Computed values

compound	space group	case	method	surface energy [J/m2]
Sr7Ge5N4	P21/m	(20-1) surface	r²SCAN+rVV10	0.9
Pt2Sn2TeS	P21, no. 4	(100)-oriented surface	r²SCAN+rVV10	0.7